Simulation summary

## single Si vacancy in the near-interface region of HfO₂ on (001)-oriented Si, 4.6 Å inside the Si from Si/HfO₂ interface 1 (top (001) face of Si), site with 4 bonds to Si
HISS results
remark: one site in one model; shallow levels aren't counted; the defect moves or rebonds away from this site
thermodynamically stable charge state with the Fermi level at the Si valence band maximum: 0.00 e
defect charge state with the Fermi level at the Si conduction band edge: -1 e

## one Mo atom on free-standing monolayer 1T-PtS2 with one S vacancy in the upper face
RPBE on r2SCAN+rVV10 geometries results
remark: the same calculation in r2SCAN+rVV10 missed its lab check
energy at the penetration transition state, referenced to the free atom: -1.59 eV
energy of the penetration transition state referenced to the adatom on the pristine sheet: 0.21 eV